crystal & symmetry & case & method & remark & result \\
\hline
Ta3AlC2 & P63/mmc & - & r²SCAN & - & DOS within ~0.4 eV of E$_{F}$ 0.171 states/eV per atom \\
Fe$_{2}$PtNi$_{5}$ & Pmm2, no. 25 & - & PBEsol & - & DOS within ~0.4 eV of E$_{F}$ 0.907 states/eV per atom; spin polarisation near the Fermi level -54.69 %; maximum local spin moment 2.916 μB \\
PbSi$_{3}$Ge$_{4}$ & P3m1, no. 156 & -4.5% equibiaxial strain in (0001), other strain components zero & revPBE & - & DOS within ~0.4 eV of E$_{F}$ 0.186 states/eV per atom \\
AlB5P6 & Amm2 & at 4 GPa & PBE+D3(BJ) & - & DOS within ~0.4 eV of E$_{F}$ 0.100 states/eV per atom \\
Mn2OS & R-3m & no spin & r²SCAN & - & DOS within ~0.4 eV of E$_{F}$ 1.044 states/eV per atom \\
Re$_2$S$_3$Te & No. 44 & - & LDA & - & DOS within ~0.4 eV of E$_{F}$ 0.451 states/eV per atom \\
Co$_{3}$Ni$_{5}$B$_{4}$ & Amm2, no. 38 & (001)-plane biaxial strain: -3% & PBEsol & - & DOS within ~0.4 eV of E$_{F}$ 0.882 states/eV per atom; spin polarisation near the Fermi level -17.40 %; maximum local spin moment 0.665 μB \\
Ti2Si4C5 & R-3m & - & r²SCAN & - & DOS within ~0.4 eV of E$_{F}$ 0.223 states/eV per atom \\
Ta$_{5}$W$_{2}$C$_{7}$ & R-3m, no. 166 & +2.25% equibiaxial strain in (0001), other strain components zero & r²SCAN & - & DOS within ~0.4 eV of E$_{F}$ 0.361 states/eV per atom; half-trace of the in-plane stress tensor (compression negative) 16.55 GPa \\
TaZr$_{2}$SnSe$_{3}$S$_{5}$ & P3m1, no. 156 & same cell size and shape as TaMo$_{2}$SnSe$_{3}$S$_{5}$ & r²SCAN & - & DOS within ~0.4 eV of E$_{F}$ 0.417 states/eV per atom \\
PdIr$_{3}$GeSi & Pmma, no. 51 & under an applied pressure of 6 GPa & PBE & - & DOS within ~0.4 eV of E$_{F}$ 0.544 states/eV per atom \\
FeMnO$_{2}$ & C2/m, no. 12 & - & PBEsol & doubtful & DOS within ~0.4 eV of E$_{F}$ 0.697 states/eV per atom \\
Ti$_{6}$AlSiC$_{4}$ & P-6m2, no. 187 & under an applied pressure of 2 GPa & PBE & - & DOS within ~0.4 eV of E$_{F}$ 0.313 states/eV per atom \\
Ta$_{3}$CN$_{2}$ & P-3m1, no. 164 & - & PBE & - & DOS within ~0.4 eV of E$_{F}$ 0.376 states/eV per atom \\
Zr$_{4}$Nb$_{2}$CN$_{5}$ & Pm, no. 6 & +2% equibiaxial strain in (100), other strain components zero & PBE & - & DOS within ~0.4 eV of E$_{F}$ 0.354 states/eV per atom \\
ZnSb$_{2}$ & Pa-3, no. 205 & - & PBE & - & DOS within ~0.4 eV of E$_{F}$ 0.540 states/eV per atom \\